formula, space group, case, theory, result
Ag1 Ti1 Zn6, "P4/mmm, tetragonal", "gold-on-zinc substitution (next to 2 Ag, 2 Ti and 8 Zn), 1 in 24", DFT-HSE06, substitutional energy -0.48 eV
Cd2 Hg1 Mg2 Te5, "C2, monoclinic", "neutral mercury antisite on the cadmium site, 30-atom cell", DFT-HSE06, average nearest-neighbor outward relaxation at the defect site 0.002 angstrom; maximum atomic displacement in the host lattice 0.005 angstrom
Co3 Ru3 Ta2, "Pmm2, orthorhombic", -, DFT-PBEsol, electronic density of states near the Fermi level (within about 0.4 eV) 1.126 states/eV per atom
As1 Li1 O4 Rb2, "P2₁, monoclinic", "barium-on-rubidium substitution (7-fold site), 1 in 8", PET-OMat-S+D3(BJ) (machine-learned potential), substitutional energy -1.07 eV